Calculated properties

At the r²SCAN+rVV10 level, the 193Ir Mössbauer spectrum of Ba6IrAu in C2/m shows an isomer shift against Ir metal (Ir) of 3.18 mm/s.